Ni4GeSi3 (space group Pm), -0.8% biaxial strain in the (001) plane | DFT (PBE) | near-Fermi-level density of states (DOS, window half-width ≈ 0.2 eV) 0.309 states/eV per atom | energy difference ΔE with respect to the unstrained lattice 1.345 meV/atom | mean in-plane normal stress in the tension-positive convention -2.102 GPa
GeSi5C5Sn (space group R3) | RPBE | reciprocal of the direction-averaged inverse hole effective mass 0.581 m_e
TaNbN2 (space group Pmm2), Pmm2 order with 17% unlike pairs | DFT (PBE) | E_form -1.16 eV per atom
ZrSnS4, sheet, on the lattice of TiSnS4 | RPBE | IP 6.25 eV
CsPbClBr2 (space group P4/mmm, no. 123) | MACE-MPA-0+D3(BJ) (machine-learned potential) (remark: without LO-TO splitting) | top zone-centre optical mode 130 cm⁻¹
YbCrMnBi2 intermetallic (space group P3m1, no. 156), (0001) in-plane biaxial strain of +3% | DFT (PBE) (remark: 4f moments left out) | near-Fermi-level density of states (DOS, window half-width ≈ 0.2 eV) 0.522 states/eV per atom | spin polarisation near the Fermi level -50.36 % | maximum atom-resolved spin moment 3.957 μ_B | energy difference ΔE with respect to the unstrained lattice 7.672 meV/atom | mean in-plane normal stress in the tension-positive convention 1.539 GPa
In2Ga2SSe3 (space group P3m1, no. 156) | PBE+D3(BJ) | E_form -0.52 eV per atom
BaSrTa2O6 (barium strontium tantalum oxide) (space group Amm2, no. 38), uniaxial strain ε = +0.8% along [100] | DFT (PBEsol) | V/N 13.3 Å³ per atom
LiLa2TaO6 (space group P21/c), -2% biaxial strain in the (001) plane | PET-MAD-S 1.6 (machine-learned potential) | V/N 12.5 Å³ per atom
WIrCoNi intermetallic (space group Pmmm, no. 47) | TPSS | near-Fermi-level density of states (DOS, window half-width ≈ 0.2 eV) 0.758 states/eV per atom | mean magnitude of the group velocity on the Fermi surface 2.530 10⁵ m/s
MgZn3SnO6 (space group R3m), -0.5% uniaxial strain along [1-100] | DFT (PBE) | lattice parameter a 3.373 Å | lattice constant c 41.06 Å | mass per unit volume 5.340 g/cm^3 | mean NN distance 2.021 Å | d_min(Zn–first shell) 2.007 Å | longest Zn bond length in the first coordination shell 2.296 Å
NbO2 (niobium oxide) (space group I41/amd, no. 141), (110) in-plane biaxial strain of -1% | DFT-LDA | near-Fermi-level density of states (DOS, window half-width ≈ 0.2 eV) 0.231 states/eV per atom | energy difference ΔE with respect to the unstrained lattice 1.990 meV/atom | mean in-plane normal stress in the tension-positive convention -2.890 GPa
WPdSi (tungsten palladium silicide) (space group I4mm, no. 107) | PET-OMat-S (machine-learned potential) (remark: without LO-TO splitting) | top zone-centre optical mode 301 cm⁻¹
BaFe2NbO6 (space group R3) | DFT (PBEsol) | V/N 12.1 Å³ per atom
AlZn (space group P4/mmm) | r2SCAN meta-GGA | V/N 15.8 Å³ per atom
Sb5As3 (space group Cm, no. 8) | DFT (PBE) | computed energy band gap 0.00 eV
CoSBr (space group Pmmn, no. 59) | rev-vdW-DF2 | near-Fermi-level density of states (DOS, window half-width ≈ 0.2 eV) 0.276 states/eV per atom
Sn3S2Se (space group P-3m1, no. 164) | r2SCAN meta-GGA (remark: without LO-TO splitting) | top zone-centre optical mode 224 cm⁻¹
Si3Ge2Sn (space group P3m1, no. 156), (0001) in-plane biaxial strain of +3.6% | DFT (PBEsol) | ε⊥ (normal to the (0001) plane) -1.570 %
Sr4Bi2PN (space group Amm2, no. 38) | r2SCAN meta-GGA | V/N 30.9 Å³ per atom
Cs4ClBr3 (space group Cmmm, no. 65) | DFT (PBE) | V/N 40.9 Å³ per atom
Ba2ZrTiO6 (barium zirconium titanium oxide) (space group P4/mmm, no. 123) | DFT (PBE) | Hill shear modulus 98.06 GPa | Young's modulus E in the Hill approximation 242.5 GPa | single-crystal elastic constant C11 283.1 GPa | single-crystal elastic constant C12 87.63 GPa | single-crystal elastic constant C13 87.93 GPa
TiSO5 (space group Pnma), +1.6% biaxial strain in the (001) plane | DFT (PBEsol) | longest S bond length in the first coordination shell 1.486 Å | ε⊥ (normal to the (001) plane) -1.506 %
β-GaS (space group P63/mmc, no. 194), (0001) in-plane biaxial strain of -0.75% | DFT-LDA | lowest optical-branch frequency at the BZ center (negative for an imaginary mode) 13.67 cm⁻¹
SrCN2 (space group R-3m, no. 166), at the lattice parameters of CaCN2 | optB88-vdW (remark: without LO-TO splitting) | top zone-centre optical mode 2118 cm⁻¹
Cd7S2Se5 (space group Immm), Immm order with 29% unlike pairs | DFT (PBE) | E_form -0.48 eV per atom
W3VS6Se2 (space group P3m1) | PBE+D3(BJ) | V/N 17.7 Å³ per atom
InGaAl2P4 (indium gallium aluminum phosphide) (space group Pm, no. 6) | r2SCAN meta-GGA | lattice parameter a 6.463 Å | unit cell dimension b 3.924 Å | lattice constant c 13.63 Å | mass per unit volume 3.481 g/cm^3 | mean NN distance 2.382 Å | ∠(a, c) of the conventional cell 90.00 °
ZnCdHgSe3 (space group P3m1) | r2SCAN meta-GGA | electron effective mass m* 0.05 m_e
Sn6O5Se (space group Amm2, no. 38) | HSE06@PBE | computed Eg (direct) 1.389 eV
ZrTiSi4 (space group C2/m), -1% biaxial strain in the (010) plane | r2SCAN meta-GGA | V/N 15.3 Å³ per atom
Na2CaOF2 (space group P4/mmm, no. 123), (001) in-plane biaxial strain of +0.5% | DFT (PBE) | V/N 17.1 Å³ per atom